{"formula": "CCC* dissociation into C2* and C* on Mo(110)", "xc": "RPBE//rev-vdW-DF2", "remark": "not checked against measurements", "ΔE_r (each adsorbed species calculated separately) [eV]": -0.69}
{"formula": "decomposition of surface-bound CCCHCHCHCHCHO to surface-bound CHCHCHCHCHCC and oxygen adatom on Cu(111)", "xc": "r²SCAN+rVV10//rev-vdW-DF2", "remark": "not checked against measurements", "ΔE_r (each adsorbed species calculated separately) [eV]": 0.90}
{"formula": "amorphous SiO₂ surface with an OH density of 4.1 nm⁻²", "case": "reaction O-[C4H12NSi]* + AlMe3 → O-AlMe2* + [C4H12NSi]Me (AlMe3 = trimethylaluminium) at a full inhibitor layer of bis(dimethylamino)dimethylsilane (bound by SiMe2(NMe2)2 + H* → SiC4H12N* + C2H7N; 2.1 per nm²), 1.45 nm² periodic slab model", "xc": "optB88-vdW//r²SCAN+rVV10", "remark": "not checked against measurements; one patch of a glass that a learned potential made; other bonds change too; the slab has a lower form", "overall energy change of reaction from isolated reactants to isolated products [eV]": -0.95}
{"formula": "Al(C₂H₅)₃Cl* → Al(C₂H₅)₃* + Cl* on Al/Rh-terminated RhAl(110)", "xc": "rev-vdW-DF2", "remark": "this method puts whole depositions too far uphill", "ΔE_r (each adsorbed species calculated separately) [eV]": -0.61}
{"formula": "reaction Ru(dmpd)2* + O* → Ru(dmpd)* + CH3C(CH2)CHC(CH2)(CH3)O* on Ru(10-15)", "case": "dmpd: 2,4-dimethylpentadienyl", "xc": "r²SCAN+rVV10//rev-vdW-DF2", "remark": "this method puts whole depositions too far uphill", "ΔE_r (each adsorbed species calculated separately) [eV]": -0.53}
{"formula": "SiHCl(a) → SiCl(a) + H(a) step on the C49-TiSi₂(021) slab terminated by Si (bulk cell with a < c < b)", "xc": "RPBE//rev-vdW-DF2", "remark": "not checked against measurements", "ΔE_r (each adsorbed species calculated separately) [eV]": -0.42}
{"formula": "Si(100)-(2×1) slab fully F-capped at the dimers, one F per dimer atom", "case": "etch step (*Ge)2(*GeF)SiF + F2(g) → (*Ge)2SiF2 + *GeF2 (F2 breaking the Si-Ge dimer bond; Ge in place of three of the site's Si neighbours), in-plane supercell area: 1.18 nm2", "xc": "HSE06-D3(BJ)//r²SCAN+rVV10", "remark": "not checked against measurements", "ΔE_rxn (separated reactants → product) [eV]": -7.37}
{"formula": "hydroxylated m-ZrO₂(-111) surface (4.5 bridging OH/nm²)", "case": "reaction O-H* + HfCp2Cl2 → O-Hf(C5H5)Cl2* + CpH (HfCp2Cl2 = dichlorobis(cyclopentadienyl)hafnium), 1.33 nm² periodic slab model", "xc": "HSE06-D3(BJ)//r²SCAN+rVV10", "remark": "not checked against measurements; other bonds change too", "overall energy change of reaction from isolated reactants to isolated products [eV]": -2.09}